Calculated properties

Task: estimate the r²SCAN+rVV10 result for LiPd4GeSi (P4/mmm).
Answer: volume 14.3 Å³ per atom

Q: What does the study of adsorption in HSE06 (starting from r²SCAN+rVV10's structures) give for the (100) surface of InGaN2 (Pna21) (slab: large)?
A: The adsorption energy of H by HSE06 is -1.42 eV.

Task: estimate the r²SCAN result for the (310) surface of MnAl12 (Im-3).
Answer: adsorption energy of F by r2SCAN -1.92 eV

In the lab, TlAgSe2 (phase not stated) shows a band gap of 0.7 eV.
Q: What does HSE give for TlAgSe2 (Pna21)?
A: The calculated band gap is 0.08 eV.